thulium oxyiodide (TmOI) in No. 129 / r2SCAN+rVV10 shifted to the HSE06 gap / refractive index at long wavelengths 2.14 / electronic permittivity 4.57 / refractive index at 589 nm 2.20 / birefringence at long wavelengths 0.129 / birefringence at 589 nm 0.146 / Abbe number 27
Al2AuGaYb in No. 107 / r2SCAN / nearest neighbours (Au–Ga) 2.53 Å / nearest neighbours (Au–Al) 2.57 Å / nearest neighbours (Yb–Ga) 3.14 Å
NbNiSi2 in No. 129 / r2SCAN (remark: metallic, and in good metals electrons carry most of the heat) / bulk over shear modulus 1.48 / longitudinal sound speed 7.46 km/s / transverse sound speed 4.45 km/s / mean sound speed 4.92 km/s / Debye temperature 612 K / minimum lattice thermal conductivity 1.6 W/(m K)
Cr2NaO8Pr in No. 119 / r2SCAN / volume 14.3 Å³/atom